DFT results

| Crystal | Space group | Theory | Result |
|---|---|---|---|
| Ir5Pt | P4/mmm | the bands' velocities (r2SCAN, with PBEsol's spin-orbit correction) | plasma energy in r2SCAN 7.58 eV |
| Ca2Cu3AlGe4 | P-4m2 | r2SCAN meta-GGA | plasma energy in r2SCAN 4.87 eV; resistivity at 300 K of a square wire 8 nm wide in r2SCAN 22.2 μΩ cm; phonon-limited resistivity at 77 K by Ziman's formula in r2SCAN 2.17 μΩ cm; Drude lifetime of the electrons at 300 K in r2SCAN 15.7 fs; rise of the phonon-limited resistivity with temperature at 300 K in r2SCAN 0.359 % per K; ratio of the highest to the lowest resistivity by direction 8.86 |